Computed values

monoclinic TaW2S4Se2 (Cm, no. 8), isolated sheet, 1L nanosheet by SCAN+rVV10 (remark: doubtful: it includes the strain energy of another functional's geometry) -> formation energy per atom -0.80 eV per atom
monoclinic Hf3ZrS2Se6 (Pm, no. 6), isolated sheet, 1L nanosheet by rVV10 -> formation energy per atom -1.29 eV per atom
monoclinic intermetallic Hf3CdHg2Ga6 (C2/m, no. 12) by DFT-PBEsol -> formation energy per atom -0.32 eV per atom
monoclinic sodium lithium zinc oxide (NaLiZnO2) (C2/m, no. 12) by DFT (r2SCAN) -> formation energy per atom -1.70 eV per atom
monoclinic intermetallic Zr4Nb2Fe3Zn3 (C2/m, no. 12) by vdW-DF-C09 (remark: doubtful: it includes the strain energy of another functional's geometry) -> formation energy per atom -0.16 eV per atom
tetragonal PdFeOTe (P4/nmm, no. 129) by DFT (r2SCAN) (remark: doubtful: it includes the strain energy of another functional's geometry) -> formation energy per atom -0.66 eV per atom
cubic rubidium cobalt hydride (Rb3CoH6) (Fm-3m, no. 225) by MACE-MPA-0 (machine-learned potential) -> formation energy per atom -0.22 eV per atom
Ag6GeSO8 (I41/amd) by AM05 (remark: doubtful: it includes the strain energy of another functional's geometry) -> formation energy per atom -0.73 eV per atom
tetragonal Ga4PBi2Sb (P-42m, no. 111) by hybrid DFT (HSE06) (remark: doubtful: it includes the strain energy of another functional's geometry) -> formation energy per atom -0.13 eV per atom
monoclinic Cu4AlGa2BS8 (C2, no. 5) by hybrid DFT (HSE06) -> formation energy per atom -0.70 eV per atom
trigonal intermetallic Mg2In7 (P-31m, no. 162) by BEEF-vdW (remark: doubtful: it includes the strain energy of another functional's geometry) -> formation energy per atom 0.01 eV per atom
rhombohedral intermetallic Ca3La2 (R-3m, no. 166) by DFT-PBEsol -> formation energy per atom 0.03 eV per atom